DFT results

With HSE06+D3(BJ)//r2SCAN+rVV10, we obtain for a 2-atom Fe cluster on β-Si3N4(10-10) with 4.5 NH2 and 4.5 NH per nm² (unreacted with the surface) (remark: the same calculation in r2SCAN+rVV10 missed its lab check; may include a change of the surface itself; an atom lies within the surface; the program warned about an electronic state; the flat form isn't level) an energy difference between heaped or upright and flat-lying structures (former minus latter) of 0.03 eV.